Simulation summary

With DFT-PBEsol, we obtain for the (100) facet of NaZnAs in P4/nmm, no. 129 (thickness t = 10.3 Å) an average nearest-neighbor distance of 2.663 Å, a height difference between the highest and lowest nuclei in the film of 8.501 Å and a shortest interatomic distance of 2.401 Å.

Calculations on the (010) facet of marcasite-type NiAs2 (thickness t = 8.6 Å) with DFT-PBEsol yield an average nearest-neighbor distance of 2.303 Å, a height difference between the highest and lowest nuclei in the film of 7.268 Å and a shortest interatomic distance of 2.265 Å.

With DFT-PBE, we obtain for the (010) facet of W3Ge2Si4 in C2/m, no. 12 (thickness t = 6.9 Å) an average nearest-neighbor distance of 2.542 Å, a height difference between the highest and lowest nuclei in the film of 5.076 Å and a shortest interatomic distance of 2.509 Å.

Calculations on the (101) surface of Ni2B in I4/mcm (4.8 Å film) with DFT-PBEsol yield an average nearest-neighbor distance of 2.031 Å, a height difference between the highest and lowest nuclei in the film of 3.494 Å and a shortest interatomic distance of 2.026 Å.

Calculations on a 2D slab of 4H-SnS2 (4-layer slab) with r2SCAN+D3(BJ) yield an average nearest-neighbor distance of 2.569 Å, a thickness excluding van der Waals radii of 20.84 Å and a mean interlayer distance of 5.970 Å.

With DFT-PBEsol, we obtain for the (110) facet of B2 NiMn in Pm-3m, no. 221 (thickness t = 10.1 Å) an average nearest-neighbor distance of 2.441 Å, a height difference between the highest and lowest nuclei in the film of 8.233 Å and a shortest interatomic distance of 2.371 Å.

Calculations on CdCoTe2 in R3m with DFT-PBEsol (remark: not the ground state; doubtful) yield an average nearest-neighbor distance of 2.567 Å and a shortest interatomic distance of 2.483 Å.

Calculations on the (100) facet of Pt2GeSi in Pmma, no. 51 (thickness t = 7.3 Å) with DFT-PBEsol yield an average nearest-neighbor distance of 2.461 Å, a height difference between the highest and lowest nuclei in the film of 5.168 Å and a shortest interatomic distance of 2.450 Å.

Calculations on the (010) facet of PdAuSn8 in C222, no. 21 (thickness t = 11.8 Å) with DFT-PBE yield an average nearest-neighbor distance of 2.810 Å, a height difference between the highest and lowest nuclei in the film of 8.685 Å and a shortest interatomic distance of 2.770 Å.

Calculations on the (110) facet of Li2ClF in P4/mmm, no. 123 (thickness t = 16.5 Å) with DFT-r2SCAN yield an average nearest-neighbor distance of 2.098 Å, a height difference between the highest and lowest nuclei in the film of 15.79 Å and a shortest interatomic distance of 1.788 Å.

Calculations on the (010) facet of BaSnO2 in P21/c, no. 14 (thickness t = 16.4 Å) with DFT-PBEsol yield an average nearest-neighbor distance of 2.215 Å, a height difference between the highest and lowest nuclei in the film of 13.74 Å and a shortest interatomic distance of 2.050 Å.

With DFT-PBEsol, we obtain for the (111) surface of Pd in Fm-3m (11.2 Å film) an average nearest-neighbor distance of 2.733 Å, a height difference between the highest and lowest nuclei in the film of 8.932 Å and a shortest interatomic distance of 2.730 Å.

Calculations on the (110) surface of β-brass (CuZn) in Pm-3m (8.2 Å film) with DFT-PBEsol yield an average nearest-neighbor distance of 2.520 Å, a height difference between the highest and lowest nuclei in the film of 6.521 Å and a shortest interatomic distance of 2.510 Å.

With DFT-PBEsol, we obtain for a thin film exposing the (111) face of Rh (approximately 11 Å thick, with Ir on the outermost Rh sites) an average nearest-neighbor distance of 2.656 Å, a thickness excluding van der Waals radii of 8.672 Å and a substituent–host NN distance in the slab of 2.651 Å.

Calculations on the (100) surface of In2AlP2As in Imm2 (8.3 Å film) with DFT-PBE yield an average nearest-neighbor distance of 2.449 Å, a height difference between the highest and lowest nuclei in the film of 6.812 Å and a shortest interatomic distance of 2.339 Å.

Calculations on the (11-20) facet of MgZnSe2 in P3m1, no. 156 (thickness t = 8.3 Å) with DFT-r2SCAN yield an average nearest-neighbor distance of 2.437 Å, a height difference between the highest and lowest nuclei in the film of 6.649 Å and a shortest interatomic distance of 2.368 Å.